Calculated properties

Formula & Theory & Remark & Reaction energy for separately adsorbed reactants and products [eV] \\
\hline
surface reaction CCCC_ads → CCC_ads + C$_{ads}$ over Ir(211) & r2SCAN+rVV10//rev-vdW-DF2 & not checked against measurements & -0.26 \\
the reaction Ru(CH3)Cp(CO)2* → Ru(CH3)Cp(CO)* + CO* on Ru(0001) & rev-vdW-DF2 & this method puts whole depositions too far uphill & -0.52 \\